First-principles data

Calculations on RhPtP₄ (P2₁/c) with r2SCAN yield a formation energy of -0.69 eV/atom.

With r2SCAN, we obtain for KH₂S₃ (P-1) a formation energy of -0.48 eV/atom.

With r2SCAN, we obtain for CsNa4Ca2Lu9O18 (C2/m) a formation energy of -3.25 eV/atom.

With r2SCAN, we obtain for InTi₈Sn₇F₄₈ (Cmmm) a formation energy of -3.17 eV/atom.

With r2SCAN, we obtain for Th₃Ni₃Sb₄ (P-4m2) a formation energy of -0.69 eV/atom.

Calculations on La₃Lu₃MoSb₂ (P-62m) with r2SCAN yield a formation energy of -0.67 eV/atom.

Calculations on TaWGe (P-62m) with r2SCAN yield a formation energy of -0.16 eV/atom.

With r2SCAN+U, we obtain for ZnFe2(SeO4)4 (P-1) a formation energy of -1.03 eV/atom.

With r2SCAN, we obtain for La₂Ni₇Al₃ (P2/m) a formation energy of -0.45 eV/atom.

Calculations on Y2Si(AsF6)4F6 (C2/m) with r2SCAN yield a formation energy of -2.87 eV/atom.

Calculations on TcSi (Pm-3m) with r2SCAN yield a formation energy of -0.42 eV/atom.

With r2SCAN, we obtain for VO2F (Cc) a formation energy of -2.59 eV/atom.